crystal	symmetry	theory	remark	result
H1 Sb1 Ti3	#221	DFT-r2SCAN	-	largest atomic moment 0.25 μB; magnetisation 0.00 T; size of the spin polarisation at Fermi level 0.00 %; lead of parallel spins over the best other order -6 meV per magnetic atom
Ag1 Cs2 Pd2	#166	r2SCAN+rVV10	the magnetic order is undecided	largest atomic moment 0.01 μB; magnetisation 0.01 T; size of the spin polarisation at Fermi level 18 %
Hf1 Ta2 Te6	#12	r2SCAN+D4	the magnetic order is undecided	largest atomic moment 0.21 μB; magnetisation 0.03 T; size of the spin polarisation at Fermi level 2 %; lead of parallel spins over the best other order 0.0 meV per magnetic atom
Pb31FeSe32	Pm-3m	r2SCAN+rVV10	-	largest atomic moment 3.52 μB; magnetisation 0.00 T; lead of parallel spins over the best other order -2 meV per magnetic atom